{"formula": "defect chalcopyrite MnGa2S4", "case": "start: HSE06", "xc": "spin-polarised G0W0@HSE06 (with r²SCAN+U's spin-orbit coupling added)", "HSE06+G0W0 band gap with spin-orbit coupling [eV]": 4.19, "exchange splitting of the conduction band minimum from G0W0 on top of HSE06 including spin-orbit coupling [eV]": 0.00, "separation between the CBM and the lowest empty d state in spin-orbit-corrected one-shot GW starting from HSE06 [eV]": 0.51}